DFT results

Formula, Space group, Functional, Volume per atom [Å³ per atom]
Zn3MnS4, P3m1, r²SCAN+rVV10, 19.8